r2SCAN+rVV10 predicts that LiTe3 in No. 139 has a net magnetic moment of 0.0 μB/atom.
r²SCAN predicts that RbBC7 in No. 187 has a volume of 14 Å³/atom.
r2SCAN, harmonic gives YSiH in No. 63 (element: H) a lowest optical phonon at Γ (negative if imaginary) by r2SCAN of 140 cm⁻¹, a highest phonon at Γ without the LO shift by r2SCAN of 911 cm⁻¹, a lowest phonon among the waves that double the cell (negative if imaginary) by r2SCAN of 99 cm⁻¹, a most imaginary phonon (negative, or 0 if there is none) by r2SCAN of 0 cm⁻¹, a top of the phonon spectrum by r2SCAN of 978 cm⁻¹ and a mean phonon frequency by r2SCAN of 450 cm⁻¹.
r²SCAN gives K3Ba5Cu10Te16 in P4mm a volume of 29 Å³/atom.
r²SCAN gives AgPbSeBr in No. 156 a theoretical band gap of 1.2 eV.
r2SCAN+rVV10 gives SiCH2Br2 in No. 40 a density of 2.95 g/cm³, an energy above competing phases of 15 meV/atom and a cohesive energy of 3.88 eV/atom.
r2SCAN+rVV10 predicts that Na5CaSnSb in No. 187 has a theoretical Kane energy of the transition across the least direct gap of 3.03 eV and a theoretical height of the onset of absorption above the band gap of 0.18 eV.
r²SCAN gives BaZnSi in P63/mmc a spin polarisation of the current, negative for the minority spin of 0.0 %.
r2SCAN+rVV10 gives VO2F in Cc (no spin) a volume of 12 Å³/atom.
r²SCAN gives NaErMg2 in No. 225 a volume of 27 Å³/atom.
GGA-PBE gives Mg2Zn3Se5 in R3m a mean energy of the longitudinal polar phonons of 32 meV.
r²SCAN predicts that RbBe2F5 in No. 157 has a largest coupling of a longitudinal thickness vibration of 3.3 %, a largest longitudinal piezoelectric strain coefficient of 6.9 pC/N, a largest longitudinal piezoelectric stress coefficient of 0.18 C/m², a largest transverse coefficient e31,f of a clamped film of 0.11 C/m², a largest longitudinal piezoelectric voltage coefficient of 183.2 mV m/N and a largest harvesting figure e31,f²/ε of 0.3 GPa.
r²SCAN predicts that LaSi in No. 63 has a largest atomic moment of 0.16 μB, a magnetisation of 0.00 T, a size of the spin polarisation at Fermi level of 0.0 % and a lead of parallel spins over the best other order of -13.9 meV per magnetic atom.
phonons alone in PBEsol, at 300 K predicts that CsCl-type LuCd in No. 221 has a mean free path of electrons at 300 K of 6.3 nm.
r²SCAN predicts that Li5BaCu4 in No. 183 has a volume of 21 Å³/atom.
r²SCAN gives PdAs2H in No. 53 a density of 7.06 g/cm³, a cohesive energy of 3.11 eV/atom and a states at Fermi level of 0.21 per eV per atom.